Calculated properties

Q: What does DFT (r2SCAN) give for Ag at the Σ11 (113)[1-10] symmetric tilt grain boundary in bcc Mo (one solute atom per 0.99 nm²) (remark: this method missed its lab check)?
A: The impurity segregation energy from substitutional solution in bulk molybdenum, energetically most favourable site (negative if bound) is -1.43 eV.